Simulation summary

At the DFT-r2SCAN level, tetragonal LaY2Cu3 [P4/mmm] shows a volume of 22 Å³/atom.